formula & symmetry & system & method & remark & result \\
\hline
tetragonal Ta$_{4}$N$_{5}$ & No. 87 & molybdenum interstitial (Mo$_\text{i}$) & RPBE on r²SCAN geometries & not checked against measurements & Mo defect formation energy (reference: elemental bulk Mo) 2.24 eV \\
an extra Ni atom in amorphous GeO2 & - & charge 0, mean over cells' lowest sites & DD-PBE0 on r²SCAN geometries & not checked against measurements; a learned potential made the glass & formation energy with μ_Ni set to the energy of an isolated Ni atom -3.11 eV \\
orthorhombic TiSi & No. 62 & germanium-for-titanium substitution (Ge$_\text{Ti}$) & optB86b-vdW on r²SCAN geometries & not checked against measurements & heat of solution of germanium (references: bulk Ge and bulk Ti) 4.03 eV \\
vitreous TiSi$_{2}$O$_{6}$ & - & one NO molecule, at one cell's lowest site, centred 2.49 Å from the nearest atom of the undisturbed glass, closest contact N to Ti 2.73 Å & rev-vdW-DF2 on r²SCAN+rVV10 geometries & not checked against measurements; a learned potential made the glass; bonds of the glass change; the search can miss sites where the gas takes an electron or reacts; counted from a lower form of the glass & gas insertion energy E$_{ins}$ (w.r.t. the free gas, negative for binding) -0.30 eV \\
extra Ge atom in OSG (SiCOH) with a CH3:Si ratio of 1:3 & - & charge +1, Fermi level at mid-gap, mean over cells' lowest sites & DD-PBE0 on r²SCAN geometries & not checked against measurements; the glass is a bond-switching model & formation energy with μ_Ge set to the energy of an isolated Ge atom -0.89 eV \\
hexagonal NbB$_{2}$ & No. 191 & gallium-for-boron substitution (Ga$_\text{B}$) & r²SCAN & not checked against measurements; the ideal crystal is unstable in this method & heat of solution of gallium (references: bulk Ga and bulk B) 3.50 eV \\
MoP & P-6m2 & interstitial Re & optB86b-vdW on r²SCAN geometries & not checked against measurements & Re defect formation energy (reference: elemental bulk Re) 7.39 eV \\
interstitial Mo in amorphous La$_{2}$Si$_{2}$O$_{7}$ & - & charge +5, Fermi level at mid-gap, mean over cells' lowest sites & r²SCAN+rVV10 on r²SCAN geometries & not checked against measurements; a learned potential made the glass & solution energy with respect to elemental bulk Mo 0.39 eV; formation energy with μ_Mo set to the energy of an isolated Mo atom -5.59 eV \\